Crystal  Space group  Functional  Mean bond length between the Ag site and its 8 nearest neighbours [Å]
CoAgInSb  #10  r2SCAN  2.749